DFT results

Calculations on a Cl atom (in Cl3Ti; bonded to Ti; accepting an H bond from N; Cl-Ti 2.31 Å; one of 2 alike) of the adsorbed product of the step N-H* + TiCl4 → N-TiCl3* + HCl on NH/TiN(111) (1 ML, bulk-continuation N sites) (surface coverage 1.08 nm⁻²) with PBEsol ΔSCF on r2SCAN+rVV10 geometries (remark: not checked against measurements; an idealized termination; the product may have lower forms) yield a Cl 2p3/2 CLS vs. Ti-bonded Cl in gas-phase TiCl4 (WF of the adsorbate-free surface added) of -5.54 eV.